Calculated properties

When the gas-phase reaction HfCl3(OtBu) → HfCl3 + OtBu is calculated with ωB97M(2)//PBE0-D3(BJ) (remark: not checked against measurements), the ΔH_diss(298 K) of the bond is 534.0 kJ/mol.
We ran PBE0-D3(BJ) on the gas-phase reaction Ti(C5Me5)(OtBu)3 → Ti(C5Me5)(OtBu)2 + OtBu (remark: not checked against measurements) and found that its ΔH_diss(298 K) of the bond is 343.6 kJ/mol and its ΔS of reaction at T = 298 K and p = 1 bar is 216 J/(mol K).
We ran r²SCAN-D4//PBE0-D3(BJ) on the gas-phase reaction SbH2Br → SbH2 + Br and found that its ΔH_diss(298 K) of the bond is 265.2 kJ/mol.
We ran ωB97M(2)//PBE0-D3(BJ) on the gas-phase reaction WCl5(OMe) → WCl5 + OMe (remark: not checked against measurements; spin-orbit coupling is treated only roughly) and found that its ΔH_diss(298 K) of the bond is 278.1 kJ/mol.
We ran ωB97M-V//PBE0-D3(BJ) on the gas-phase reaction YCp2H → YCp2 + H (remark: not checked against measurements) and found that its ΔH_diss(298 K) of the bond is 321.8 kJ/mol, its reaction free energy at 298 K and 1 bar is 290 kJ/mol, its reaction free energy at 500 K and 1 bar is 268 kJ/mol and its reaction free energy at 700 K and 1 bar is 245 kJ/mol.
We ran r²SCAN-D4//PBE0-D3(BJ) on the gas-phase reaction WF5(NHtBu) → WF5 + NHtBu (remark: not checked against measurements) and found that its ΔH_diss(298 K) of the bond is 330.0 kJ/mol.
We ran ωB97M-V//PBE0-D3(BJ) on the gas-phase reaction GaMe(NH2)2 → Ga(NH2)2 + Me (remark: not checked against measurements; a structure keeps a stray imaginary mode) and found that its ΔH_diss(298 K) of the bond is 329.9 kJ/mol, its reaction free energy at 298 K and 1 bar is 290 kJ/mol, its reaction free energy at 500 K and 1 bar is 261 kJ/mol and its reaction free energy at 700 K and 1 bar is 231 kJ/mol.
We ran r²SCAN-D4//PBE0-D3(BJ) on the gas-phase reaction Mg(NHMe)2 → Mg(NHMe) + NHMe (remark: not checked against measurements) and found that its ΔH_diss(298 K) of the bond is 279.3 kJ/mol.
When the gas-phase reaction Ru(iPr-amd)2 → Ru(iPr-amd) + iPr-amd (iPr-amd: N,N'-diisopropylacetamidinato) is calculated with r²SCAN-D4//PBE0-D3(BJ) (remark: not checked against measurements; a ground state's spin is unsure), the ΔH_diss(298 K) of the bond is 420.7 kJ/mol.
When the gas-phase reaction CoCl2(NH2Me) → CoCl2 + MeNH2 is calculated with PBE0-D3(BJ) (remark: this method missed its lab check), the ΔH_diss(298 K) of the bond is 117.4 kJ/mol and the ΔS of reaction at T = 298 K and p = 1 bar is 125 J/(mol K).
We ran CCSD(T)//PBE0-D3(BJ) on the gas-phase reaction AlCl(OiPr)2 → AlCl(OiPr) + OiPr (remark: not checked against measurements) and found that its ΔH_diss(298 K) of the bond is 487.7 kJ/mol.
When the gas-phase reaction SOCl2 → SOCl + Cl is calculated with CCSD(T)//PBE0-D3(BJ) (remark: not checked against measurements), the ΔH_diss(298 K) of the bond is 205.9 kJ/mol.
We ran r²SCAN-D4//PBE0-D3(BJ) on the gas-phase reaction Y(OtBu)3 → Y(OtBu)2 + OtBu (remark: not checked against measurements) and found that its ΔH_diss(298 K) of the bond is 439.6 kJ/mol.
When the gas-phase reaction ZrCp2(NH2)2 → ZrCp2(NH2) + NH2 is calculated with PBE0-D3(BJ) (remark: not checked against measurements), the ΔH_diss(298 K) of the bond is 321.7 kJ/mol and the ΔS of reaction at T = 298 K and p = 1 bar is 159 J/(mol K).
When the gas-phase reaction SiCl3(OMe) → SiCl2(OMe) + Cl is calculated with ωB97M-V//PBE0-D3(BJ), the ΔH_diss(298 K) of the bond is 477.2 kJ/mol, the reaction free energy at 298 K and 1 bar is 433 kJ/mol, the reaction free energy at 500 K and 1 bar is 402 kJ/mol and the reaction free energy at 700 K and 1 bar is 372 kJ/mol.
When the gas-phase reaction RhCp(CO)(PF3) → RhCp(CO) + PF3 is calculated with ωB97M(2)//PBE0-D3(BJ) (remark: not checked against measurements; a ground state's spin is unsure), the ΔH_diss(298 K) of the bond is 246.3 kJ/mol.